DFT results

DFT-PBEsol predicts that C2PbSi (P-4m2) (remark: doubtful) has a calculated band gap Eg of 1.08 eV.